Simulation summary

Nb$_{2}$Si$_{3}$C$_{5}$ (space group P3m1), lattice fixed to that of Ti$_{2}$Si$_{3}$C$_{5}$ | LDA | computed band gap 0.00 eV
Ag$_{2}$Cu$_{3}$NiSn$_{2}$ (space group Pm), -2.4% (001) biaxial strain | AM05 | computed band gap 0.00 eV